Computed values

At the HSE06 level, the Be-C pair (BeB–CN) in c-boron nitride (charge -1, spin 1/2, about C3v symmetry, nucleus: B with 4 N at 1.53 to 1.58 Å, 4.08 Å from the atom with the most spin, mean of 3 alike) (remark: in a test radical the isotropic part was over 25% off the all-electron value) shows an isotropic component of the boron-11 hyperfine interaction of 3.65 MHz and a ¹¹B anisotropic hyperfine constant b (A∥ = a + 2b) of 0.95 MHz. According to HISS, a regular Ge-Ge bond with added NH near the interface of nitrided GeO2 on Ge(001) (1.1 Å from interface 2 on the Ge side) (remark: one site in one model; a metastable level in HSE06; a lower structure may be missing; a nearby site is lower; a lower state of another sort isn't counted; its rebonding leaves an atom further out short of a bond; the same calculation in HSE06 missed its lab check) has an Et − Ev (+2/+1), Ge of 0.22 eV. At the rev-vdW-DF2 level, the reaction SiCl4* → SiCl3* + Cl* on Si-terminated C54-TiSi2(111) precovered with 13.2 F per nm² (1.36 nm² cell) (remark: this method missed its lab check on clean surfaces' barriers; the surface itself rearranges; the layer rearranges into a lower form than its reference; the layer has a lower arrangement that the search missed; the barrier may be too high, as the path starts above the reactants' lowest state; counts from the reactant's rearranged layer; the top may be too high, as its layer is in a higher form than the reactant's; the search may have missed a lower arrangement of the layer; may include a further rebuilding of the surface; the layer is metastable) shows a forward barrier Ea,fwd, referenced to the adsorbed reactant of 2.81 eV. According to r²SCAN+rVV10//rev-vdW-DF2, the reaction Mo(C6H6)(CO)3* → Mo(cyclo[CCHCHCHCHCH])(CO)3* + H* on Mo(110) precovered with 11.4 H per nm² (supercell area of 1.75 nm²) (remark: the same calculation in rev-vdW-DF2 missed its lab check on clean surfaces' barriers; the barrier may be too high, as the path starts above the reactants' lowest state; it binds differently on the clean surface) has a transition-state destabilisation relative to the clean surface, both energies referenced to the gas (positive = less stable) of 2.05 eV. At the r²SCAN with half a core hole level, an O atom (neighbours In at 2.07 Å (which has 5 O), In at 2.12 Å (6 O), In at 2.14 Å (6 O)) in amorphous oxide with a metal composition of In:Ga:Zn = 10:1:1 (quenched, defect-free, sample ID 7, 1 eV broadening applied, energy calibrant: measured ZnO peak) (remark: such values missed their lab check; a learned potential made the glass) shows a photon energy at which the O K-edge absorption cross section first reaches 0.25 Mb of 531.05 eV, an intensity-weighted mean energy of the O K-edge absorption (528–548 eV) of 538.40 eV, an O K-edge XANES peak energy (peak 1 of 4) of 533.9 eV, an O K-edge NEXAFS peak energy (2nd peak out of 4) of 535.7 eV, an E_peak (O K-edge absorption, peak 3 of 4) of 538.5 eV and an oxygen K-edge absorption peak energy (4th of 4 peaks) of 546.4 eV. According to r²SCAN on r²SCAN+rVV10 geometries, one H2O molecule in a-ZnSnO3 (remark: not checked against measurements; a learned potential made the glass; for the intact gas, which may also react with the glass; may be too low, as a cell with no path isn't counted) has a barrier to permeation (highest point of the easiest path through the glass, relative to the free gas, median from one cell) of 2.82 eV. According to HSE06-D3(BJ)//r²SCAN+rVV10, the etch step (*O)2Si(OH)2 + H2O(g) + H2O(g) → (*O)Si(OH)3 + *OH + H2O(g) (H2O breaking the Si-O back bond, with a second H2O as the proton's relay; once the site has reacted with 1 H2O) on α-cristobalite SiO2(101) with 4.9 NH2 per nm² (cell area 1.63 nm²) (remark: r2SCAN+rVV10 missed its lab check on barriers; a higher saddle may lie on the way; a lower path may exist; the surface is metastable, as it has a lower form) has an activation barrier relative to the adsorbed reactants of 1.12 eV, a ΔETS vs. isolated reactants of 0.05 eV and an activation energy of the reverse reaction starting from the adsorbed products of 0.61 eV. According to LAK on r²SCAN geometries, an O atom (bonded to 2 Ga and 1 Zn; 2.65 Å from the defect) at an O vacancy (charge +2; the missing O was bonded to 2 Ga and 2 Zn; nearest metals Ga at 2.2 Å, Zn at 2.4 Å, Ga at 2.4 Å, Zn at 2.7 Å and Zn at 2.8 Å) in non-crystalline Ga-Zn oxide of metal composition Ga:Zn = 2:1 (remark: such values missed their lab check; a learned potential made the glass) has a C_Q(¹⁷O) of 5.87 MHz. According to rev-vdW-DF2//r²SCAN+rVV10, the reaction SiH3(NiPr2) → SiH3* + NiPr2* (dissociative adsorption) on bare wurtzite ZnO(10-10) (1.34 nm² cell) (remark: r2SCAN+rVV10 missed its lab check on barriers; a barrierless path may exist; a lower path may exist; other bonds change too; the path was followed in a higher electronic state) has an activation energy from an intermediate of 0.54 eV, an energy of the transition state above the separated reactants of -0.60 eV, a reverse reaction barrier measured from an intermediate of 0.50 eV and an overall activation energy, largest rise from any state to a later one of 0.54 eV. At the transition-state theory on r²SCAN+rVV10 level, a single Co adatom on Cu(110) under 1.5% of biaxial tension (remark: not checked against measurements; the adatom is metastable, as it's lower once it enters or rearranges the surface) shows a per-path rate constant for hopping in the lowest-barrier direction at 25 °C of 3.7e+06 s⁻¹, a per-path rate constant for hopping in the lowest-barrier direction at 100 °C of 5.5e+07 s⁻¹, a per-path rate constant for hopping in the lowest-barrier direction at 250 °C of 1.2e+09 s⁻¹ and a per-path rate constant for hopping in the lowest-barrier direction at 400 °C of 6.6e+09 s⁻¹. According to HSE06, Pd replacing Al (PdAl) in sapphire (aluminum oxide) (charge 0, spin 1/2, about C1 symmetry, nucleus: O with 3 Al at 1.83 to 1.97 Å and 1 Pd at 1.98 Å, 1.98 Å from the atom with the most spin) has a ¹⁷O A_iso of -13.3 MHz, an anisotropic part b of the ¹⁷O hyperfine interaction (A∥ = a_iso + 2b) of -3.49 MHz, a ¹⁷O CQ of -4.80 MHz, an electric field gradient asymmetry parameter of 0.65, a spin-up minus spin-down electron count in the atom's Voronoi cell of 0.015 electrons and a site-projected net spin of s character (PAW sphere) of 0.002 electrons. At the r2SCAN level, Co diffusion along the (10-12)[1-210] symmetric tilt grain boundary in hcp Ru (remark: this method missed its lab check) shows an activation energy for diffusion along [1-210] (including any defect formation energy) of 3.83 eV and an activation energy for diffusion along [10-1-1] (including any defect formation energy) of 4.06 eV. According to PBEsol on r²SCAN geometries, Ga diffusion via vacancies in niobium nitride (space group P-6m2, hexagonal) (substituting for Nb, as a complex with a vacant Nb site) (remark: not checked against measurements; activation energies built on it missed their lab check) has an in-plane migration barrier, (001) plane of 2.74 eV, an upper limit on the migration energy for diffusion in all three dimensions of 3.46 eV and a peak energy of the highest impurity–vacancy exchange step, measured from the most strongly bound impurity–vacancy pair of 0.52 eV. According to r²SCAN with HSE06 band edges, interstitial C in InAl3As4 (space group P-43m) (an ordered alloy) (remark: a charge may not be stable; a lower state may be missing) has a (-/2-) level relative to the valence band maximum of 2.12 eV and a (-/2-) level's depth below the conduction band minimum of 0.03 eV. According to HISS, an oxygen divacancy (VO–VO) in ordered Hf0.5Zr0.5O2 (space group Pc, monoclinic) (O site with Hf×2, Zr×1 at ⟨d⟩ = 2.11 Å plus O site with Hf×2, Zr×2 at ⟨d⟩ = 2.19 Å, spin moment 0 μB at q = -2, 1 μB at q = -3) (remark: one charge is never the lowest (negative U); such values missed their lab check) has a Franck–Condon relaxation energy in charge state -2 after a vertical transition from charge state -3 of 0.90 eV, a HR factor, q = -2, starting at the q = -3 geometry of 24, an effective phonon energy ħΩ in charge state -2, along the -2/-3 configuration coordinate of 30 meV, a Franck–Condon relaxation energy in charge state -3 after a vertical transition from charge state -2 of 0.73 eV, a HR factor, q = -3, starting at the q = -2 geometry of 18 and an effective phonon energy ħΩ in charge state -3, along the -2/-3 configuration coordinate of 30 meV. At the rev-vdW-DF2 level, the reaction AlCl3* → AlCl2* + Cl* on Al-terminated θ-CuAl2(001) precovered with 2.2 dmap per nm² (1.83 nm² cell, dmap: 1-dimethylamino-2-propoxide) (remark: this method missed its lab check on clean surfaces' barriers; the layer rearranges into a higher form than its reference, and a lower one may exist) shows a TS energy vs. gas-phase reactant of -1.45 eV. At the HISS level, Se replacing O (SeO) in monoclinic zirconium dioxide (space group P2_1/c, monoclinic) (oxygen site having 4 zirconium neighbours, mean distance 2.21 Å, excess of spin-up over spin-down worth 0 μB at charge +6 and 1 μB at charge +5, charge +6 relaxed to a metastable form) (remark: it has rearranged away from the named sites; one charge is never the lowest (negative U); an unsure charge correction; such values missed their lab check) shows a Franck–Condon relaxation energy in charge state +6 after a vertical transition from charge state +5 of 2.38 eV and a Franck–Condon relaxation energy in charge state +5 after a vertical transition from charge state +6 of 3.32 eV. At the PBEsol level, interstitial Ni (Ni_i) in fluorite calcium fluoride (lowest-energy structure on the migration pathway) (remark: a rival form or path lies close; the supercell may bias an open shell's anisotropy; not checked against measurements) shows a lowest of the three principal elastic dipole components, charge +2, Fermi level pinned to the VBM (positive = lattice dilation) of 8.0 eV, a middle principal elastic dipole moment at charge +2, Fermi level at VBM (sign convention: positive expands the crystal) of 8.0 eV and a maximum eigenvalue of the elastic dipole tensor Pij for q = +2 and EF = E_VBM (positive = expansive) of 15.2 eV. At the HSE06 level, Co replacing Sn (CoSn) in tetragonal rutile tin dioxide (charge -1, spin 2, about D2h symmetry, nucleus: O with 3 Sn at 2.06 to 2.07 Å, 4.65 Å from the atom with the most spin, mean of 2 alike) shows a smallest-magnitude principal value of the ¹⁷O hyperfine tensor of -1.13 MHz, a ¹⁷O HFC principal value Aii (second largest in magnitude) of -1.18 MHz, a largest-magnitude principal value of the ¹⁷O hyperfine tensor of -2.35 MHz and a core correction A1c to the ¹⁷O Fermi-contact hyperfine coupling of 0.26 MHz. According to r2SCAN, an O atom (bonded to 3 Ga; to 1 In and 2 Ga without the defect; 2.49 Å from the defect) at an O vacancy with two H 3.9 and 4.1 Å away (charge 0; as two H on metals; the missing O was bonded to 3 Ga; the metals nearest to the vacant site are Ga at 2.1 Å, Ga at 2.1 Å, Ga at 2.8 Å, Ga at 2.9 Å and Ga at 2.9 Å) in non-crystalline In-Ga oxide of metal composition In:Ga = 1:5 (remark: not checked against measurements; a learned potential made the glass; includes a lasting rearrangement of the glass; with the core hole its sign may differ) has a ΔEB(O 1s, initial state) with respect to the pristine-film O average of 0.62 eV and a ΔEB(O 1s, initial state) with respect to the same site in the defect-free cell of 0.37 eV. According to detailed balance with unit sticking on optB88-vdW//rev-vdW-DF2, AlF2I* on Al-terminated D0₂₃ (tI16) ZrAl3(110) (remark: the same calculation in rev-vdW-DF2 missed its lab check on binding energies) has a log10 of the desorption rate constant in s⁻¹ at 200 °C of -7.6, a log10 of the desorption rate constant in s⁻¹ at 300 °C of -3.2 and a log10 of the desorption rate constant in s⁻¹ at 400 °C of -0.2. According to HSE06, the F-Li pair (FO–LiGa) in beta-gallium(III) oxide (charge +2, spin 3/2, on the Ga site with 4 O at a mean 1.84 Å and the O site with 4 Ga at a mean 2.01 Å, about Cs symmetry, nucleus: Ga with 4 O at 1.82 to 1.89 Å, 3.55 Å from the atom with the most spin, mean of 2 alike) (remark: the ground state is unsure) has a CQ(⁶⁹Ga) of 25.3 MHz, an electric field gradient asymmetry parameter of 0.80, a spin-up minus spin-down electron count in the atom's Voronoi cell of -0.006 electrons, a site-projected net spin of s character (PAW sphere) of -0.005 electrons, a spin-up minus spin-down p occupation in the atom's PAW sphere of -0.010 electrons and an atomic d spin population ρd (PAW sphere) of 0.004 electrons. According to r2SCAN, a SnS-type PbSnSSe monolayer with Sn and Se on top and Pb and S on the bottom (uniform polarization switching, lattice not relaxed along the path) (remark: not checked against measurements) has a ferroelectric switching barrier of 17.54 meV per 4-atom cell. At the HISS level, interstitial oxygen near the interface between amorphous HfO2 and monolayer WSe2 (0.1 Å into the monolayer WSe2 from interface 1, bonded to 1 Hf + 1 Se at charge 0, bonded to 3 Hf at charge -2) (remark: one site in one model; a metastable level in HSE06; includes a wider rearrangement of the stack; not converged with the cell's size; the same calculation in HSE06 missed its lab check) shows an Et − EV (0/-1, ML WSe2) of 0.84 eV.